crystal & symmetry & case & functional & remark & result & measured \\
\hline
Co$_2$ZrSi$_6$ & P$\bar{3}$m1 & (11$\bar{2}$0) plane strained biaxially by +2%, remaining dimensions unchanged & PET-OMAD-S (machine-learned potential) & - & E(ε) − E(0) 12.07 meV/atom; average of the two in-plane principal stresses (tension taken as positive) 6.441 GPa & - \\
GeSi$_2$ & Cm & (001) plane strained biaxially by +0.75% & GFN1-xTB (tight binding) & - & atomic volume 23 A^3/atom & - \\
rock-salt TiC & Fm-3m & at 8 GPa & PBE & - & N(E) within ~0.2 eV of E$_F$ 0.147 states/eV per atom & - \\
CrTaO$_4$ & Cmmm & (001) plane strained biaxially by -1% & PBE & - & total magnetic moment per atom 0.5 μB/atom & - \\
MoSnS$_4$ & Cmmm & - & PET-OMat-S (machine-learned potential) & - & atomic volume 22 A^3/atom & - \\
SiC & Cm & - & PET-OMat-S (machine-learned potential) & - & formation energy from the elements 0.5 eV/atom & SiC (cubic, beta, F-43m): formation enthalpy = -65.3 kJ/mol, or -0.338 eV/atom (298.15 K) \\
LaLuF6 & P2/m & - & PBE & doubtful & lowest optical phonon frequency at Γ (imaginary shown as negative) -91.66 cm-1 & - \\
GaB$_3$N$_3$P & Pmm2 & - & rev-vdW-DF2 & - & distance from P to its farthest first-shell neighbor 1.880 Å & - \\
Ta$_2$O$_5$ & Cmmm & under uniaxial strain of -1% in the [010] direction & CHGNet 0.3.0 (machine-learned potential) & - & E(ε) − E(0) 0.958 meV/atom; uniaxial stress (+ tensile, − compressive) -2.112 GPa & - \\
LaScO3 & P3m1 & - & PBE & - & m$_h$* (harmonic average over directions) 1.905 m₀ & - \\
β-GaAlO$_3$ & - & - & PBE & - & mean distance between the gallium site and the 6 closest atoms 2.240 Å & - \\
TiSi3O8 & I-42d & I-4 order & RPBE & doubtful: it includes the strain energy of another functional's geometry & energy relative to the ordered P$\bar{4}$m2 structure -13.92 meV/atom & - \\
Sr$_2$SnPbO$_6$ & P4mm & - & SevenNet-0 (machine-learned potential) & - & formation energy from the elements -1.9 eV/atom & - \\
GeSiN$_2$ & P3m1 & - & PET-OMat-S+D3(BJ) (machine-learned potential) & - & lowest optical phonon frequency at Γ (imaginary shown as negative) 145.0 cm-1 & - \\
InWO$_3$ & Pm$\bar{3}$m & uniaxial [001] strain of +1.5%, laterally clamped & PET-OMat-S (machine-learned potential) & - & E(ε) − E(0) 2.715 meV/atom; uniaxial stress (+ tensile, − compressive) 4.095 GPa & - \\
RbCuTiN2 & P-4m2 & -0.8% biaxial strain in the (110) plane & PET-OMat-S+D3(BJ) (machine-learned potential) & - & atomic volume 16 A^3/atom & - \\